DFT results

When the band of the O-H stretch of hydrogen-bonded OH bonded to Si (one mode per cell) at the reacting site after the step O-H* + HfCp2Cl2 → O-Hf(C5H5)2Cl* + HCl on α-cristobalite SiO2(101) with a single-silanol density of 4.9 nm⁻² (cell area 1.6 nm²) is calculated with DFT-PBEsol (remark: the product may have lower forms), the mean length of the stretching bonds is 0.989 Å.